Simulation summary

HoPtSi (Pnma) by r2SCAN meta-GGA => heat of formation -1.31 eV/atom